Calculated properties

Calculations on an Ge atom occupying an Ru site in amorphous Ru₅₀Zr₅₀ (mean over sites) with PBEsol on r²SCAN geometries (remark: the same calculation in r2SCAN missed its lab check; a learned potential made the glass; sites were chosen for an easy hop of the host's atom) yield a difference in vacancy-mediated diffusion activation energy from Ru self-diffusion, taken as barrier difference less vacancy binding energy of 0.07 eV.
With PBEsol on r²SCAN geometries, we obtain for an Ge atom occupying an Ru site in amorphous Ru₈₀P₂₀ (mean over sites) (remark: the same calculation in r2SCAN missed its lab check; a learned potential made the glass; sites were chosen for an easy hop of the host's atom) a difference in vacancy-mediated diffusion activation energy from Ru self-diffusion, taken as barrier difference less vacancy binding energy of -0.55 eV.